Relaxed structures from a DFT study of the reaction O-H* + MgCp2 → O-Mg(C5H5)* + CpH (first ligand exchange) on Ge(100)-(2×1), with one OH and one H on each dimer, and every OH on the same side of the row

They can include metastable forms and reference structures, such as a clean host or a free molecule. Learned potentials proposed many of the starting structures, and made any amorphous part.

A slab (C10Ge56H34MgO4), relaxed in r2SCAN+rVV10 with the first 32 atoms held:
105
Lattice="11.3135 0 0 0 11.3135 0 0 0 30" pbc="T T F"
H 3.679 0.85 6.012
H 9.329 0.845 6
H 4.81 1.982 6.005
H 10.466 1.981 6.005
H 0.845 3.673 6
H 6.507 3.678 6.011
H 1.98 4.81 6.005
H 7.639 4.811 6.005
H 3.673 6.502 6
H 9.335 6.507 6.012
H 4.809 7.637 6.005
H 10.467 7.639 6.005
H 0.85 9.335 6.012
H 6.502 9.33 6
H 1.982 10.467 6.005
H 7.637 10.466 6.005
Ge 2.828 0 6.94
Ge 8.485 0 6.94
Ge 0 2.828 6.94
Ge 5.657 2.828 6.94
Ge 2.828 5.657 6.94
Ge 8.485 5.657 6.94
Ge 0 8.485 6.94
Ge 5.657 8.485 6.94
Ge 1.414 1.414 8.354
Ge 7.071 1.414 8.354
Ge 4.243 4.243 8.354
Ge 9.899 4.243 8.354
Ge 1.414 7.071 8.354
Ge 7.071 7.071 8.354
Ge 4.243 9.899 8.354
Ge 9.899 9.899 8.354
Ge 11.294 0.021 9.757
Ge 8.516 2.814 9.762
Ge 2.81 2.851 9.759
Ge 0.012 5.632 9.765
Ge 5.634 5.676 9.758
Ge 2.853 8.473 9.764
Ge 8.464 8.505 9.757
Ge 5.67 11.284 9.761
Ge 4.234 1.407 11.089
Ge 7.079 4.253 11.089
Ge 9.886 7.069 11.097
Ge 1.421 9.916 11.096
Ge 9.918 1.421 11.249
Ge 4.242 7.066 11.249
Ge 7.061 9.88 11.248
Ge 1.418 4.241 11.25
Ge 5.693 2.793 12.429
Ge 0.034 8.456 12.435
Ge 2.801 0.039 12.49
Ge 8.447 5.688 12.49
Ge 0.022 2.833 12.725
Ge 2.828 5.656 12.707
Ge 5.646 8.465 12.724
Ge 8.491 11.304 12.663
Ge 4.339 4.138 13.941
Ge 9.988 9.821 13.916
Ge 7.029 1.453 13.996
Ge 9.825 4.332 13.971
Ge 1.352 7.144 14.039
Ge 4.145 9.97 13.976
Ge 1.485 1.372 14.121
Ge 7.105 7.001 14.121
Ge 5.192 0.442 15.25
Ge 9.066 7.996 15.232
Ge 3.496 2.273 15.274
Ge 8.04 3.29 15.25
Ge 6.207 4.986 15.267
Ge 10.778 6.168 15.262
Ge 2.305 9.032 15.28
Ge 0.483 10.761 15.264
H 8.495 2.95 16.669
H 11.059 5.802 16.724
H 2.698 8.722 16.728
H 5.534 11.307 16.671
H 1.954 6.522 16.841
O 8.854 8.751 16.86
O 11.229 11.189 16.903
O 3.458 2.833 17.016
O 5.66 5.059 17.016
H 2.731 3.472 17.222
H 4.966 5.742 17.188
H 10.536 10.576 17.186
H 6.977 1.502 17.564
H 8.633 8.117 17.551
C 2.408 6.035 17.689
H 1.012 4.343 18.095
H 4.114 7.384 18.171
C 1.93 4.873 18.323
C 6.548 1.952 18.446
Mg 4.883 3.617 18.357
C 3.565 6.468 18.358
H 4.827 0.605 18.915
H 7.927 3.66 18.863
C 5.439 1.454 19.18
C 7.071 3.067 19.152
C 2.805 4.574 19.398
C 3.82 5.558 19.418
H 2.666 3.787 20.127
H 4.578 5.67 20.181
C 5.274 2.267 20.321
C 6.281 3.263 20.303
H 6.426 4.033 21.046
H 4.516 2.145 21.081

A slab (C10Ge56H34MgO4), relaxed in r2SCAN+rVV10 with the first 32 atoms held:
105
Lattice="11.3135 0 0 0 11.3135 0 0 0 30" pbc="T T F"
H 3.679 0.85 6.012
H 9.329 0.845 6
H 4.81 1.982 6.005
H 10.466 1.981 6.005
H 0.845 3.673 6
H 6.507 3.678 6.012
H 1.98 4.81 6.005
H 7.639 4.811 6.005
H 3.673 6.502 6
H 9.335 6.507 6.012
H 4.809 7.637 6.005
H 10.467 7.639 6.005
H 0.85 9.335 6.012
H 6.502 9.33 6
H 1.982 10.467 6.005
H 7.637 10.466 6.005
Ge 2.828 0 6.94
Ge 8.485 0 6.94
Ge 0 2.828 6.94
Ge 5.657 2.828 6.94
Ge 2.828 5.657 6.94
Ge 8.485 5.657 6.94
Ge 0 8.485 6.94
Ge 5.657 8.485 6.94
Ge 1.414 1.414 8.354
Ge 7.071 1.414 8.354
Ge 4.243 4.243 8.354
Ge 9.899 4.243 8.354
Ge 1.414 7.071 8.354
Ge 7.071 7.071 8.354
Ge 4.243 9.899 8.354
Ge 9.899 9.899 8.354
Ge 11.291 0.021 9.756
Ge 2.808 2.849 9.757
Ge 8.506 2.796 9.76
Ge 0.023 5.644 9.762
Ge 5.641 5.679 9.756
Ge 2.839 8.467 9.767
Ge 8.461 8.506 9.76
Ge 5.682 11.296 9.763
Ge 4.249 1.423 11.089
Ge 7.073 4.237 11.081
Ge 9.903 7.083 11.094
Ge 1.396 9.903 11.102
Ge 1.42 4.244 11.243
Ge 4.254 7.075 11.242
Ge 9.89 1.389 11.254
Ge 7.076 9.899 11.256
Ge 8.518 5.623 12.439
Ge 2.851 11.3 12.443
Ge 5.657 2.844 12.464
Ge 11.272 8.518 12.493
Ge -0.001 2.814 12.674
Ge 2.841 5.668 12.689
Ge 5.659 8.491 12.71
Ge 8.479 11.293 12.743
Ge 1.494 1.341 13.951
Ge 6.986 1.494 14.002
Ge 4.31 4.187 14.029
Ge 9.848 4.279 14.005
Ge 7.17 6.975 13.957
Ge 1.349 7.16 13.954
Ge 4.176 9.98 14.028
Ge 9.93 9.815 14.14
Ge 3.343 2.298 15.237
Ge 6.257 5.107 15.225
Ge 10.897 6.101 15.238
Ge 0.582 10.807 15.247
Ge 5.133 0.543 15.28
Ge 8.003 3.305 15.287
Ge 9.042 7.787 15.3
Ge 2.302 8.99 15.255
H 0.089 5.747 16.632
H 5.487 0.222 16.735
H 8.349 2.886 16.717
H 2.603 8.626 16.712
H 5.044 9.046 16.661
O 0.376 0.208 16.889
O 2.902 2.877 16.877
O 5.921 5.788 16.907
O 8.449 7.827 17.03
H 2.296 2.264 17.311
H 5.127 5.407 17.303
H 9.136 7.433 17.643
H 0.134 10.873 17.558
C 5.235 8.859 17.708
H 9.995 4.399 17.767
Mg 6.824 7.223 18.187
H 3.715 7.302 18.234
H 6.913 10.254 18.175
C 9.466 5.073 18.426
C 4.54 7.934 18.534
C 6.211 9.504 18.508
H 7.544 4.019 18.741
H 10.97 6.68 18.825
C 8.181 4.87 18.934
C 9.971 6.285 18.964
C 7.864 5.959 19.79
C 8.989 6.828 19.813
C 5.094 8.008 19.829
C 6.125 8.972 19.813
H 9.086 7.724 20.411
H 7.022 6.007 20.47
H 4.778 7.43 20.685
H 6.743 9.254 20.653

A slab (C10Ge56H34MgO4), relaxed in r2SCAN+rVV10 with the first 32 atoms held:
105
Lattice="11.3135 0 0 0 11.3135 0 0 0 30" pbc="T T F"
H 3.679 0.85 6.012
H 9.329 0.845 6
H 4.81 1.982 6.005
H 10.466 1.981 6.005
H 0.845 3.673 6
H 6.507 3.678 6.011
H 1.98 4.81 6.005
H 7.639 4.811 6.005
H 3.673 6.502 6
H 9.335 6.507 6.012
H 4.809 7.637 6.005
H 10.467 7.639 6.005
H 0.85 9.335 6.012
H 6.502 9.33 6
H 1.982 10.467 6.005
H 7.637 10.466 6.005
Ge 2.828 0 6.94
Ge 8.485 0 6.94
Ge 0 2.828 6.94
Ge 5.657 2.828 6.94
Ge 2.828 5.657 6.94
Ge 8.485 5.657 6.94
Ge 0 8.485 6.94
Ge 5.657 8.485 6.94
Ge 1.414 1.414 8.354
Ge 7.071 1.414 8.354
Ge 4.243 4.243 8.354
Ge 9.899 4.243 8.354
Ge 1.414 7.071 8.354
Ge 7.071 7.071 8.354
Ge 4.243 9.899 8.354
Ge 9.899 9.899 8.354
Ge 11.291 0.025 9.764
Ge 2.801 2.843 9.758
Ge 8.508 2.816 9.767
Ge 0.013 5.625 9.759
Ge 5.64 5.679 9.758
Ge 2.855 8.468 9.757
Ge 8.469 8.506 9.76
Ge 5.675 11.294 9.759
Ge 4.236 1.413 11.089
Ge 7.077 4.258 11.1
Ge 9.89 7.054 11.09
Ge 1.428 9.909 11.087
Ge 1.385 4.209 11.249
Ge 4.25 7.074 11.244
Ge 7.09 9.918 11.243
Ge 9.901 1.421 11.262
Ge 5.664 2.822 12.436
Ge 0.027 8.456 12.419
Ge 2.827 0.01 12.482
Ge 8.479 5.667 12.502
Ge 2.813 5.628 12.649
Ge 8.484 0.027 12.725
Ge 5.682 8.506 12.682
Ge 11.293 2.813 12.768
Ge 4.302 4.178 13.936
Ge 6.987 1.534 14.036
Ge 7.118 7.036 14.043
Ge 1.358 7.095 13.96
Ge 10.027 9.827 13.951
Ge 4.206 9.972 13.983
Ge 1.487 1.313 14.095
Ge 9.775 4.306 14.076
H 9.996 1.399 15.052
Ge 3.412 2.32 15.244
Ge 6.124 5.153 15.231
Ge 9.097 7.962 15.19
Ge 2.427 8.873 15.22
Ge 0.654 10.595 15.24
Ge 5.149 0.511 15.273
Ge 10.831 6.154 15.269
Ge 7.888 3.388 15.367
C 9.782 1.295 16.105
H 8.134 11.112 16.131
H 5.504 0.148 16.724
C 8.824 0.437 16.666
H 11.192 5.862 16.734
H 2.777 8.505 16.667
O 3.149 3.019 16.89
H 8.048 3.198 16.878
O 5.596 5.697 16.862
O 8.897 8.631 16.919
H 11.239 2.705 17.045
O 0.354 10.644 17.057
C 10.462 1.957 17.158
H 4.959 5.072 17.231
H 0.124 0.274 17.265
H 2.862 2.36 17.53
H 8.642 7.927 17.533
C 8.894 0.566 18.075
Mg 10.115 9.813 18.123
C 9.906 1.518 18.37
H 8.188 0.153 18.787
H 0.925 7.665 18.878
H 9.725 6.76 19.126
C 0.104 8.191 19.343
H 10.185 1.857 19.358
C 10.089 7.721 19.467
C 0.179 9.452 19.986
H 1.066 10.062 20.081
C 9.334 8.702 20.155
H 8.29 8.629 20.424
C 10.206 9.769 20.483
H 9.94 10.662 21.029

A slab (C10Ge56H34MgO4), relaxed in r2SCAN+rVV10 with the first 32 atoms held:
105
Lattice="11.3135 0 0 0 11.3135 0 0 0 30" pbc="T T F"
H 3.678 0.85 6.012
H 9.329 0.845 6
H 4.81 1.982 6.005
H 10.466 1.981 6.005
H 0.845 3.673 6
H 6.507 3.678 6.011
H 1.98 4.81 6.005
H 7.639 4.81 6.005
H 3.673 6.502 6
H 9.335 6.507 6.012
H 4.809 7.638 6.005
H 10.467 7.639 6.005
H 0.85 9.335 6.012
H 6.502 9.33 6
H 1.982 10.467 6.005
H 7.637 10.466 6.005
Ge 2.828 0 6.94
Ge 8.485 0 6.94
Ge 0 2.828 6.94
Ge 5.657 2.828 6.94
Ge 2.828 5.657 6.94
Ge 8.485 5.657 6.94
Ge 0 8.485 6.94
Ge 5.657 8.485 6.94
Ge 1.414 1.414 8.354
Ge 7.071 1.414 8.354
Ge 4.243 4.243 8.354
Ge 9.899 4.243 8.354
Ge 1.414 7.071 8.354
Ge 7.071 7.071 8.354
Ge 4.243 9.899 8.354
Ge 9.899 9.899 8.354
Ge 11.295 0.023 9.761
Ge 2.806 2.847 9.766
Ge 8.521 2.81 9.752
Ge 0.014 5.626 9.758
Ge 5.636 5.682 9.76
Ge 2.855 8.479 9.757
Ge 8.458 8.507 9.763
Ge 5.66 11.289 9.763
Ge 4.22 1.398 11.108
Ge 7.093 4.251 11.071
Ge 9.89 7.058 11.085
Ge 1.437 9.925 11.095
Ge 4.245 7.087 11.244
Ge 9.909 1.42 11.251
Ge 1.404 4.233 11.256
Ge 7.049 9.893 11.252
Ge 5.712 2.789 12.399
Ge 0.052 8.447 12.401
Ge 2.792 0.029 12.544
Ge 8.468 5.668 12.482
Ge 8.473 0.004 12.673
Ge -0.001 2.822 12.743
Ge 2.83 5.666 12.674
Ge 5.632 8.496 12.739
Ge 4.362 4.163 13.857
Ge 9.988 9.799 13.864
Ge 7.01 1.476 14.014
Ge 9.81 4.312 14.013
Ge 1.357 7.139 14.012
Ge 7.107 6.997 14.059
Ge 4.144 9.987 14.066
Ge 1.463 1.379 14.163
Ge 6.148 5.078 15.248
Ge 9.076 7.955 15.162
Ge 5.148 0.535 15.297
Ge 3.462 2.402 15.253
Ge 7.964 3.338 15.281
Ge 10.813 6.155 15.255
Ge 2.28 8.996 15.323
Ge 0.428 10.72 15.288
H 0.22 2.664 16.382
H 5.533 0.195 16.746
H 8.352 2.952 16.717
H 11.164 5.834 16.715
O 3.47 3.312 16.803
H 2.63 8.604 16.766
O 8.892 8.745 16.782
O 5.565 5.481 16.885
O 10.878 10.873 16.924
H 10.192 10.175 16.969
H 4.853 4.859 17.113
H 1.975 0.813 17.349
C 0.472 2.486 17.419
H 8.432 8.219 17.446
H 2.855 2.924 17.453
H 7.888 10.863 17.727
C 1.414 1.542 17.921
C 11.251 3.186 18.526
H 10.509 3.97 18.478
Mg 10.556 0.84 18.577
C 8.367 11.191 18.638
H 7.651 1.978 18.858
C 8.25 1.159 19.229
C 1.439 1.661 19.333
H 9.509 9.382 19.294
C 9.22 10.41 19.459
C 0.535 2.68 19.698
H 2.051 1.077 20.004
C 9.019 1.166 20.414
C 9.627 11.212 20.555
H 0.322 3 20.706
H 9.136 2.002 21.087
H 10.27 10.901 21.365

A slab (C5Ge56H28MgO4), relaxed in r2SCAN+rVV10 with the first 32 atoms held:
94
Lattice="11.3135 0 0 0 11.3135 0 0 0 30" pbc="T T F"
H 3.679 0.85 6.012
H 9.329 0.845 6
H 4.81 1.982 6.005
H 10.466 1.981 6.005
H 0.845 3.673 6
H 6.507 3.678 6.012
H 1.98 4.81 6.005
H 7.639 4.811 6.005
H 3.673 6.502 6
H 9.335 6.507 6.012
H 4.809 7.637 6.005
H 10.467 7.639 6.005
H 0.85 9.335 6.012
H 6.502 9.33 6
H 1.982 10.467 6.005
H 7.637 10.466 6.005
Ge 2.828 0 6.94
Ge 8.485 0 6.94
Ge 0 2.828 6.94
Ge 5.657 2.828 6.94
Ge 2.828 5.657 6.94
Ge 8.485 5.657 6.94
Ge 0 8.485 6.94
Ge 5.657 8.485 6.94
Ge 1.414 1.414 8.354
Ge 7.071 1.414 8.354
Ge 4.243 4.243 8.354
Ge 9.899 4.243 8.354
Ge 1.414 7.071 8.354
Ge 7.071 7.071 8.354
Ge 4.243 9.899 8.354
Ge 9.899 9.899 8.354
Ge 11.294 0.018 9.764
Ge 8.505 2.796 9.757
Ge 2.808 2.85 9.761
Ge 0.028 5.643 9.758
Ge 5.633 5.678 9.76
Ge 2.834 8.467 9.763
Ge 8.464 8.509 9.76
Ge 5.682 11.301 9.76
Ge 4.248 1.422 11.095
Ge 7.067 4.23 11.079
Ge 9.917 7.088 11.086
Ge 1.397 9.89 11.113
Ge 1.417 4.246 11.25
Ge 4.23 7.069 11.243
Ge 7.076 9.911 11.25
Ge 9.894 1.402 11.255
Ge 8.528 5.621 12.405
Ge 2.855 11.291 12.447
Ge 5.653 2.842 12.481
Ge 11.282 8.502 12.514
Ge 0 2.825 12.69
Ge 2.817 5.668 12.718
Ge 5.649 8.488 12.675
Ge 8.493 11.303 12.736
Ge 7.198 7.012 13.88
Ge 1.503 1.336 13.954
Ge 6.995 1.488 14.014
Ge 4.294 4.184 14.05
Ge 9.851 4.32 14.005
Ge 1.323 7.141 14.03
Ge 4.183 9.961 14.024
Ge 9.926 9.812 14.12
Ge 6.268 5.156 15.143
Ge 0.569 10.808 15.244
Ge 5.148 0.512 15.283
Ge 3.35 2.271 15.26
Ge 7.993 3.341 15.258
Ge 10.788 6.17 15.3
Ge 2.313 8.996 15.274
Ge 8.943 7.892 15.359
H 5.527 0.157 16.73
H 8.321 3.025 16.726
H 11.185 5.74 16.721
H 2.664 8.635 16.727
O 0.35 0.206 16.891
O 2.874 2.771 16.918
O 6.004 5.885 16.852
O 8.272 8.1 16.932
H 2.192 2.178 17.261
H 5.294 5.451 17.34
H 11.245 10.906 17.505
Mg 6.711 7.537 17.817
H 4.479 9.63 18.091
H 3.744 7.117 18.685
C 5.036 8.935 18.702
C 4.647 7.61 19.021
H 6.806 10.134 19.335
C 6.253 9.208 19.375
C 5.632 7.056 19.873
C 6.627 8.046 20.091
H 5.614 6.068 20.311
H 7.504 7.937 20.713

A slab (C5Ge56H28MgO4), relaxed in r2SCAN+rVV10 with the first 32 atoms held:
94
Lattice="11.3135 0 0 0 11.3135 0 0 0 30" pbc="T T F"
H 3.679 0.85 6.012
H 9.329 0.845 6
H 4.81 1.982 6.005
H 10.466 1.981 6.005
H 0.845 3.673 6
H 6.507 3.678 6.012
H 1.98 4.81 6.005
H 7.639 4.811 6.005
H 3.673 6.502 6
H 9.335 6.507 6.012
H 4.809 7.637 6.005
H 10.467 7.639 6.005
H 0.85 9.335 6.012
H 6.502 9.33 6
H 1.982 10.467 6.005
H 7.637 10.466 6.005
Ge 2.828 0 6.94
Ge 8.485 0 6.94
Ge 0 2.828 6.94
Ge 5.657 2.828 6.94
Ge 2.828 5.657 6.94
Ge 8.485 5.657 6.94
Ge 0 8.485 6.94
Ge 5.657 8.485 6.94
Ge 1.414 1.414 8.354
Ge 7.071 1.414 8.354
Ge 4.243 4.243 8.354
Ge 9.899 4.243 8.354
Ge 1.414 7.071 8.354
Ge 7.071 7.071 8.354
Ge 4.243 9.899 8.354
Ge 9.899 9.899 8.354
Ge 11.294 0.018 9.764
Ge 8.505 2.796 9.757
Ge 2.808 2.85 9.761
Ge 0.028 5.642 9.758
Ge 5.634 5.677 9.76
Ge 2.834 8.466 9.763
Ge 8.464 8.509 9.76
Ge 5.682 11.301 9.76
Ge 4.249 1.423 11.095
Ge 7.067 4.229 11.079
Ge 9.918 7.087 11.086
Ge 1.397 9.89 11.112
Ge 1.417 4.245 11.25
Ge 4.23 7.068 11.243
Ge 7.077 9.912 11.249
Ge 9.894 1.402 11.255
Ge 8.528 5.62 12.404
Ge 2.855 11.292 12.446
Ge 5.653 2.841 12.482
Ge 11.284 8.502 12.514
Ge 0 2.825 12.691
Ge 2.817 5.667 12.719
Ge 5.65 8.488 12.672
Ge 8.494 11.303 12.737
Ge 7.198 7.012 13.877
Ge 1.503 1.336 13.954
Ge 6.996 1.488 14.016
Ge 9.851 4.319 14.005
Ge 1.324 7.141 14.032
Ge 4.184 9.961 14.02
Ge 4.293 4.182 14.051
Ge 9.928 9.812 14.118
Ge 6.267 5.159 15.142
Ge 0.57 10.806 15.244
Ge 5.15 0.509 15.284
Ge 3.351 2.268 15.262
Ge 7.992 3.343 15.259
Ge 10.785 6.171 15.299
Ge 2.318 8.996 15.275
Ge 8.942 7.894 15.355
H 5.524 0.151 16.731
H 8.319 3.031 16.728
H 11.179 5.741 16.722
H 2.679 8.639 16.728
O 6.003 5.89 16.849
O 0.351 0.206 16.89
O 2.873 2.761 16.922
O 8.267 8.107 16.927
H 2.192 2.165 17.261
H 5.306 5.445 17.346
H 11.249 10.905 17.505
Mg 6.726 7.524 17.833
H 4.519 9.626 18.236
H 3.776 7.098 18.755
C 5.085 8.903 18.806
C 4.691 7.57 19.086
H 6.88 10.063 19.441
C 6.32 9.14 19.459
C 5.691 6.978 19.893
C 6.7 7.95 20.123
H 5.675 5.974 20.294
H 7.59 7.811 20.719

A slab (C5Ge56H28MgO4), relaxed in r2SCAN+rVV10 with the first 32 atoms held:
94
Lattice="11.3135 0 0 0 11.3135 0 0 0 30" pbc="T T F"
H 3.679 0.85 6.012
H 9.329 0.845 6
H 4.81 1.982 6.005
H 10.466 1.981 6.005
H 0.845 3.673 6
H 6.507 3.678 6.012
H 1.98 4.81 6.005
H 7.639 4.811 6.005
H 3.673 6.502 6
H 9.335 6.507 6.012
H 4.809 7.637 6.005
H 10.467 7.639 6.005
H 0.85 9.335 6.012
H 6.502 9.33 6
H 1.982 10.467 6.005
H 7.637 10.466 6.005
Ge 2.828 0 6.94
Ge 8.485 0 6.94
Ge 0 2.828 6.94
Ge 5.657 2.828 6.94
Ge 2.828 5.657 6.94
Ge 8.485 5.657 6.94
Ge 0 8.485 6.94
Ge 5.657 8.485 6.94
Ge 1.414 1.414 8.354
Ge 7.071 1.414 8.354
Ge 4.243 4.243 8.354
Ge 9.899 4.243 8.354
Ge 1.414 7.071 8.354
Ge 7.071 7.071 8.354
Ge 4.243 9.899 8.354
Ge 9.899 9.899 8.354
Ge 11.296 0.02 9.763
Ge 2.804 2.85 9.761
Ge 8.517 2.812 9.759
Ge 0.012 5.63 9.761
Ge 5.636 5.68 9.759
Ge 2.851 8.478 9.762
Ge 8.462 8.506 9.762
Ge 5.668 11.286 9.758
Ge 4.225 1.397 11.088
Ge 7.085 4.253 11.084
Ge 9.891 7.065 11.096
Ge 1.431 9.921 11.106
Ge 4.246 7.081 11.243
Ge 7.061 9.894 11.248
Ge 9.91 1.419 11.253
Ge 1.399 4.234 11.252
Ge 5.694 2.786 12.404
Ge 0.033 8.458 12.433
Ge 2.808 0.036 12.518
Ge 8.468 5.671 12.494
Ge 8.481 -0.001 12.682
Ge 0.01 2.813 12.741
Ge 2.827 5.661 12.672
Ge 5.642 8.497 12.724
Ge 4.296 4.107 13.878
Ge 9.99 9.819 13.926
Ge 6.991 1.46 14.006
Ge 9.817 4.31 14.014
Ge 1.366 7.139 14.016
Ge 4.162 9.99 14.031
Ge 1.496 1.379 14.132
Ge 7.126 7.031 14.081
Ge 6.144 5.043 15.148
Ge 9.098 7.973 15.241
Ge 5.143 0.519 15.3
Ge 7.965 3.317 15.265
Ge 10.821 6.15 15.264
Ge 2.305 9.011 15.284
Ge 0.491 10.759 15.268
Ge 3.419 2.362 15.365
H 5.585 0.116 16.717
H 8.294 2.982 16.728
H 11.159 5.797 16.723
H 2.685 8.636 16.725
O 3.236 3.049 16.929
O 5.405 5.322 16.856
O 8.88 8.668 16.904
O 11.217 11.121 16.92
H 10.511 10.502 17.154
H 5.751 6.106 17.296
H 8.953 7.995 17.59
Mg 3.764 4.602 17.832
H 1.702 6.867 18.08
C 2.37 6.288 18.701
H 4.202 7.558 18.761
C 3.693 6.651 19.06
H 1.133 4.52 19.267
C 2.062 5.065 19.346
C 4.207 5.644 19.912
C 3.197 4.662 20.088
H 5.182 5.64 20.379
H 3.275 3.772 20.695

A slab (C5Ge56H28MgO4), relaxed in r2SCAN+rVV10 with the first 32 atoms held:
94
Lattice="11.3135 0 0 0 11.3135 0 0 0 30" pbc="T T F"
H 3.678 0.85 6.012
H 9.329 0.845 6
H 4.81 1.982 6.005
H 10.466 1.981 6.005
H 0.845 3.673 6
H 6.507 3.678 6.011
H 1.98 4.81 6.005
H 7.639 4.81 6.005
H 3.673 6.502 6
H 9.335 6.507 6.012
H 4.809 7.638 6.005
H 10.467 7.639 6.005
H 0.85 9.335 6.012
H 6.502 9.33 6
H 1.982 10.467 6.005
H 7.637 10.466 6.005
Ge 2.828 0 6.94
Ge 8.485 0 6.94
Ge 0 2.828 6.94
Ge 5.657 2.828 6.94
Ge 2.828 5.657 6.94
Ge 8.485 5.657 6.94
Ge 0 8.485 6.94
Ge 5.657 8.485 6.94
Ge 1.414 1.414 8.354
Ge 7.071 1.414 8.354
Ge 4.243 4.243 8.354
Ge 9.899 4.243 8.354
Ge 1.414 7.071 8.354
Ge 7.071 7.071 8.354
Ge 4.243 9.899 8.354
Ge 9.899 9.899 8.354
Ge 11.292 0.024 9.76
Ge 2.809 2.846 9.764
Ge 8.509 2.816 9.76
Ge 0.021 5.624 9.756
Ge 5.637 5.679 9.761
Ge 2.856 8.47 9.757
Ge 8.462 8.507 9.759
Ge 5.662 11.297 9.764
Ge 4.226 1.407 11.115
Ge 7.075 4.25 11.096
Ge 9.897 7.059 11.076
Ge 1.432 9.915 11.084
Ge 9.904 1.426 11.249
Ge 4.245 7.073 11.25
Ge 7.058 9.899 11.242
Ge 1.41 4.23 11.255
Ge 0.042 8.449 12.404
Ge 2.798 0.015 12.512
Ge 5.68 2.81 12.454
Ge 8.485 5.669 12.476
Ge 8.477 0.004 12.675
Ge 0.008 2.817 12.734
Ge 2.83 5.652 12.693
Ge 5.645 8.497 12.715
Ge 10.026 9.84 13.878
Ge 7.012 1.476 14.025
Ge 4.328 4.166 13.968
Ge 9.825 4.317 14.013
Ge 7.125 7.012 14.04
Ge 1.365 7.148 14.004
Ge 4.152 9.969 14.029
Ge 1.44 1.324 14.115
Ge 9.095 7.984 15.14
Ge 3.39 2.317 15.248
Ge 5.141 0.511 15.275
Ge 7.979 3.343 15.283
Ge 6.186 5.107 15.26
Ge 10.821 6.171 15.258
Ge 2.302 8.998 15.298
Ge 0.457 10.719 15.357
H 5.492 0.15 16.728
H 8.358 2.993 16.73
H 11.145 5.86 16.727
H 2.698 8.568 16.72
O 8.828 8.709 16.849
O 3.147 3.004 16.9
O 5.739 5.636 16.917
O 11.098 10.925 16.93
H 5.08 5.042 17.297
H 8.12 8.271 17.336
H 2.701 2.387 17.49
Mg 9.533 10.364 17.812
H 7.332 1.172 18.079
C 7.873 0.465 18.691
H 6.557 9.979 18.653
C 7.463 10.457 19
H 9.657 1.634 19.344
C 9.089 0.716 19.375
C 8.433 9.885 19.856
C 9.44 10.859 20.088
H 8.397 8.895 20.289
H 10.309 10.736 20.719

A slab (C5Ge56H28MgO4), relaxed in r2SCAN+rVV10 with the first 32 atoms held:
94
Lattice="11.3135 0 0 0 11.3135 0 0 0 30" pbc="T T F"
H 3.678 0.85 6.012
H 9.329 0.845 6
H 4.81 1.982 6.005
H 10.466 1.981 6.005
H 0.845 3.673 6
H 6.507 3.678 6.011
H 1.98 4.81 6.005
H 7.639 4.81 6.005
H 3.673 6.502 6
H 9.335 6.507 6.012
H 4.809 7.638 6.005
H 10.467 7.639 6.005
H 0.85 9.335 6.012
H 6.502 9.33 6
H 1.982 10.467 6.005
H 7.637 10.466 6.005
Ge 2.828 0 6.94
Ge 8.485 0 6.94
Ge 0 2.828 6.94
Ge 5.657 2.828 6.94
Ge 2.828 5.657 6.94
Ge 8.485 5.657 6.94
Ge 0 8.485 6.94
Ge 5.657 8.485 6.94
Ge 1.414 1.414 8.354
Ge 7.071 1.414 8.354
Ge 4.243 4.243 8.354
Ge 9.899 4.243 8.354
Ge 1.414 7.071 8.354
Ge 7.071 7.071 8.354
Ge 4.243 9.899 8.354
Ge 9.899 9.899 8.354
Ge 11.296 0.02 9.762
Ge 2.805 2.849 9.761
Ge 8.517 2.812 9.759
Ge 0.012 5.63 9.76
Ge 5.637 5.681 9.759
Ge 2.851 8.478 9.761
Ge 8.461 8.506 9.762
Ge 5.668 11.287 9.758
Ge 4.227 1.397 11.09
Ge 7.085 4.252 11.083
Ge 9.89 7.064 11.094
Ge 1.432 9.922 11.104
Ge 4.25 7.084 11.243
Ge 7.061 9.895 11.25
Ge 9.909 1.417 11.252
Ge 1.4 4.233 11.25
Ge 5.697 2.788 12.407
Ge 0.033 8.459 12.428
Ge 2.809 0.034 12.518
Ge 8.466 5.671 12.493
Ge 8.481 -0.001 12.685
Ge 0.009 2.811 12.737
Ge 2.83 5.661 12.666
Ge 5.644 8.498 12.729
Ge 4.298 4.112 13.877
Ge 9.99 9.816 13.926
Ge 6.991 1.461 14.011
Ge 9.816 4.305 14.009
Ge 1.37 7.139 14.006
Ge 4.162 9.99 14.037
Ge 1.495 1.379 14.127
Ge 7.13 7.031 14.083
Ge 6.144 5.048 15.153
Ge 9.109 7.961 15.239
Ge 5.135 0.528 15.301
Ge 7.964 3.32 15.271
Ge 10.83 6.141 15.251
Ge 2.303 9.006 15.286
Ge 0.491 10.758 15.264
Ge 3.415 2.368 15.358
H 5.559 0.15 16.73
H 8.289 2.995 16.737
H 11.166 5.793 16.713
H 2.672 8.619 16.727
O 3.233 3.054 16.922
O 5.406 5.327 16.861
O 8.895 8.621 16.916
O 11.216 11.125 16.916
H 10.501 10.515 17.143
H 5.784 6.087 17.317
H 9.121 7.964 17.583
Mg 3.776 4.592 17.844
H 1.632 6.77 18.206
C 2.348 6.211 18.79
H 4.131 7.551 18.79
C 3.669 6.623 19.1
H 1.207 4.387 19.382
C 2.115 4.969 19.43
C 4.256 5.628 19.919
C 3.294 4.604 20.121
H 5.248 5.659 20.347
H 3.432 3.71 20.711
